First-principles data

Task: estimate the r²SCAN+rVV10 result for the reaction Zn* + 2 Hdmae(g) → Zn vacancy holding 2 H + Zn(dmae)2(g) (dmae = 2-dimethylaminoethoxide) at a top Zn atom (originally bonded to 3 O) on bare (10-10) surface of wurtzite ZnO (lateral cell area of 1.34 nm²) (remark: this method missed its lab check on which materials etch).
Answer: energy change of the overall reaction per etched atom -0.24 eV

Task: estimate the r²SCAN with HSE06 band edges result for S on O's site in HfO2 (Pca21) (on the 4a site with 3 Hf + 1 O neighbours at a mean 2.21 Å, in the growth that favours it most, with chemical potentials relative to the elements of 0 eV for S and -2.93 eV for O) (remark: not checked against measurements).
Answer: defect formation energy at the valence band maximum (q = +3) -1.83 eV, defect formation energy at the valence band maximum (q = +2) -1.37 eV, defect formation energy at the valence band maximum (q = +1) 0.73 eV, defect formation energy at the valence band maximum (q = 0) 2.31 eV and formation energy for EF in the middle of the band gap 2.31 eV